{"formula": "CoPt₃", "sg": "C2/m", "case": "+3.6% biaxial strain in the (001) plane", "xc": "r2SCAN", "lowest optical-branch frequency at the BZ center (negative for an imaginary mode) [cm^-1]": 74.33}
{"formula": "KRb₃Pd₂H₄", "sg": "Amm2", "xc": "HSE06", "volume [A^3/atom]": 23.6}
{"formula": "InMnP", "sg": "P4/nmm", "xc": "r2SCAN", "ΔE_f [eV atom⁻¹]": 0.00}
{"formula": "TlO₃Br", "sg": "R3m", "xc": "r2SCAN", "static ε_r": 16.8}
{"formula": "Ag₂SeI₄", "sg": "I4/m", "case": "on the lattice of Ag2TeI4", "xc": "HSE06", "computed E_g [eV]": 2.25}
{"formula": "Ca₃BBiO₃", "sg": "P6₃/mmc", "xc": "MACE-MPA-0+D3(BJ) (machine-learned potential)", "lowest optical-branch frequency at the BZ center (negative for an imaginary mode) [cm^-1]": 55.72}
{"formula": "Sr₂Bi₂O₂S₃", "sg": "C2/m", "xc": "PBEsol", "remark": "without LO-TO splitting", "ω_max(Γ) [cm^-1]": 560}
{"formula": "Zr₆PdIn", "sg": "Pm-3", "xc": "PBEsol", "remark": "without LO-TO splitting", "ω_max(Γ) [cm^-1]": 236}